| crystal | symmetry | case | functional | remark | result |
|---|---|---|---|---|---|
| Fe2 Ga1 Mn1 | Immm | (010) face, d_slab = 6.0 Å | GGA-PBEsol | - | net magnetic moment μ 1.78 μ_B/atom |
| Mg4 Zn3 | P6/mmm | neutral magnesium vacancy (14-fold site), simulation box of 42 atoms | GGA-PBEsol | - | DOS within ~0.4 eV of EF 0.346 states/eV per atom |
| Au1 Pt3 | Pmmm | (110) face, d_slab = 6.9 Å | SevenNet-0 (machine-learned potential) | - | surface formation energy 1.36 J/m^2 |
| Al2 Bi1 Sb1 | I-42d | (110) face, d_slab = 17.7 Å | TASK | - | electron affinity 3.56 eV |
| La1 Ni1 S3 Sc1 | P21/m | - | GGA-PBEsol | - | E_form -1.79 eV per atom |
| La3Ir3Ga2 | Cmcm | (110) surface, 7.8 Å film | mBEEF | - | electron work function 2.70 eV |
| Co2 Fe1 Hf3 | P-3m1 | neutral iron vacancy, simulation box of 36 atoms | PBEsol+DMFT | - | largest local d moment surviving at long times in the paramagnet 0.665 μB; largest unscreened (instantaneous) d-shell local moment 1.736 μB |
| C2 S1 Sb1 Zr4 | P-6m2 | substitutional hafnium on the zirconium site (site 1 of 2), 1 out of 16 | PET-OMat-S (machine-learned potential) | - | ΔE_sub 0.07 eV |
| 1T-titanium diselenide | - | - | HSE06+D3(BJ) | - | DOS within ~0.4 eV of EF 0.173 states/eV per atom |
| Cu1 V9 | Cmmm | (010) face, d_slab = 5.9 Å | HSE | doubtful: it includes the strain energy of another functional's geometry | surface formation energy 2.64 J/m^2 |
| zirconium dioxide | C2/m | neutral zirconium vacancy (site 1 of 2), simulation box of 36 atoms | r²SCAN | - | net μ_spin per cell 4 μB; highest spin moment of any atom 0.853 μB |
| C1 N3 Nb2 Ta6 | P2/m | substitutional tungsten on the niobium site, 1 out of 4 | HSE | - | ΔE_sub 1.45 eV |